Calculated properties

BaTaSbO6 [P312, #149] by DFT (r2SCAN) => unit cell dimension a 5.370 Å, unit-cell parameter c 5.701 Å, crystallographic density Dx 6.253 g cm⁻³, mean nearest-neighbour (NN) spacing 2.075 Å